Compound & Symmetry & Method & Remark & Highest Γ-point phonon frequency including LO-TO splitting [cm^-1] & experimental value \\
\hline
rocksalt EuTe & - & optB88-vdW & the same as without the splitting, since it is a metal in optB88-vdW & 115 & EuTe (phase not stated): zone-centre LO phonon 145 cm⁻¹ (1.8 K, resonant Raman scattering) \\
rocksalt AgF & Fm-3m & revPBE & the same as without the splitting, since it is a metal in revPBE & 133 & zone-centre LO phonon 9.6 THz (NaCl structure) \\
diamond-cubic Ge & Fd-3m & GGA-PBE & the same as without the splitting, since it has no polar mode & 272 & zone-centre LO phonon 9 THz (cubic) \\
rocksalt TiN & Fm-3m & vdW-DF3-opt2 & the same as without the splitting, since it is a metal in vdW-DF3-opt2 & 530 & - \\
wolframite NiWO$_{4}$ & - & HSEsol & - & 932 & - \\
alpha-Li$_{2}$IrO$_{3}$ & - & DFT-LDA & the same as without the splitting, since it is a metal in LDA & 636 & - \\
delafossite CuGaO$_{2}$ & - & BLYP & - & 682 & - \\
RbClO$_{3}$ & R3m & HSEsol & - & 1089 & - \\